Calculations on the (11-20) surface of PbMgSe2 (R-3m) (4.1 Å film) with DFT-r2SCAN yield a nearest-neighbor distance averaged over all atoms of 2.625 Å, a distance between the top and bottom atomic planes of the slab of 2.024 Å and a shortest interatomic distance d$_{min}$ of 2.567 Å.
With DFT-r2SCAN, we obtain for hexagonal NbWAlC (#187) a lattice parameter along the a axis of 3.055 Å and a unit cell dimension c of 13.69 Å.